Simulation summary

formula	space group	theory	remark	result	lab value
monoclinic Ga3I2Br	Cm	r²SCAN+rVV10	-	magnetic moment 0.00 μB/atom	-
ScNbB4	P6/mmm	DFT (r2SCAN)	-	plasma energy ħω_p (r2SCAN) 3.79 eV; r2SCAN resistivity of a square wire of width 8 nm at 300 K 31.1 micro-ohm cm; electrical resistivity due to phonon scattering at 77 K, calculated with Ziman's formula and the r2SCAN functional 0.44 micro-ohm cm; temperature coefficient of the phonon-limited resistivity at 300 K 0.514 % per K; electron transport lifetime τtr at 300 K (Drude model, r2SCAN) 36.4 fs; ρ_max/ρ_min over crystal directions in r2SCAN 1.5	-
orthorhombic Cs2Ni3S4	Fmmm	hybrid DFT (HSE06)	-	calculated smallest valence-to-conduction band separation at the same k-point 2.80 eV	-
Zn2ScSbO6	R3	hybrid DFT (HSE06)	-	formation enthalpy -2.05 eV atom⁻¹	-
tetragonal SrLaN3	P4/mmm	DFT (r2SCAN)	-	maximum local magnetic moment 0.26 μ_B; magnetic polarization J 0.00 T; absolute DOS spin polarization at EF 0.0 %; ferromagnetic stabilization energy relative to the lowest competing magnetic order -28.2 meV per magnetic atom	-
CsBa2I4Cl	I4/mcm	r²SCAN+rVV10	without LO-TO splitting	highest-frequency Γ mode without LO–TO splitting 135 cm^-1	-
rhombohedral KBBF	R32	DFT (r2SCAN)	-	ε∞ (r2SCAN) 2.15	-
CuSeS	P213	r²SCAN, from the optical spectrum	-	free-carrier plasma energy 3.96 eV	-
rhombohedral Li8ThO6	R-3	DFT (r2SCAN)	-	electron density-of-states effective mass 0.70 m_e; m*e along the lightest axis 0.71 m_e; largest principal value of the conduction-band effective mass tensor 0.72 m_e; CB to CB+1 separation ΔE at the CBM k-point 1.08 eV; hole DOS mass 7.56 m_e; effective hole mass mh* along the direction of smallest mass 2.91 m_e	-
TeIBr	P21/m	DFT (r2SCAN)	-	principal component of the electric field gradient at the iodine nucleus 105.26 10²¹ V/m²; EFG asymmetry parameter η at I 0.02; frequency of the upper ¹²⁷I NQR line 525.3 MHz	-
tetragonal HfHg	P4/nmm	anisotropic Eliashberg theory in PBEsol	-	critical temperature within the anisotropic Migdal–Eliashberg formalism 4.2 K	-
Sr3Tl2Ge	Cmcm	r²SCAN+rVV10, for the best-conducting or the mean polarisation	-	lowest plasmon energy for the most conductive or the average polarisation 10.63 eV	-
tetragonal AcOsN2	P4/mmm	DFT (r2SCAN)	-	room-temperature resistivity 11.0 micro-ohm cm	-
orthorhombic cesium tantalate	Pmma	DFT (r2SCAN)	without LO-TO splitting	highest-frequency Γ mode without LO–TO splitting 942 cm^-1	-
Mg7Bi	P-6m2	DFT (r2SCAN)	-	plasma energy ħω_p (r2SCAN) 5.20 eV; r2SCAN resistivity of a square wire of width 8 nm at 300 K 26.3 micro-ohm cm; electrical resistivity due to phonon scattering at 77 K, calculated with Ziman's formula and the r2SCAN functional 4.19 micro-ohm cm; phonon-limited (1/ρ)(dρ/dT) at T = 300 K from r2SCAN 0.35 % per K; electron transport lifetime τtr at 300 K (Drude model, r2SCAN) 8.7 fs; ρ_max/ρ_min over crystal directions 1.39	-
rhombohedral YInS3	R3m	hybrid DFT (HSE06)	-	calculated band gap Eg 2.02 eV	-
monoclinic TaSbO4	Cc	r²SCAN+rVV10	-	calculated band gap Eg 3.07 eV	TaSbO4 (phase not stated): band gap = 3.7 eV (powder)
cubic Ti3AuN	Pm-3m	DFT (PBEsol)	-	cell volume per atom 13.7 Å³ per atom	-
hexagonal MgHgZn	P63/mmc	DFT (r2SCAN)	-	cell volume per atom 18.9 Å³ per atom	-
perovskite barium zirconium sulfide	-	r²SCAN+rVV10	-	cell volume per atom 24.9 Å³ per atom	-
YGeH	Cmcm	DFT (r2SCAN)	-	volumetric mass density 5.77 g/cm3; energy relative to competing phases -41 meV atom⁻¹; E_coh 4.26 eV atom⁻¹; N(EF) 0.17 per eV per atom	-
ZrTi2S6	C2/m	DFT (r2SCAN)	-	electronic part of the relative permittivity (εel) 12.28	-
SrCaPt	Pnma	DFT (r2SCAN)	-	average 700–1350 nm optical absorption per particle volume for a small spherical nanoparticle in water 5.1 μm² per μm³; average 400–700 nm optical absorption per particle volume for a small spherical nanoparticle in water 35.1 μm² per μm³	-
cubic Li2NiAl	F-43m	DFT (PBEsol)	-	formation enthalpy -0.21 eV atom⁻¹	-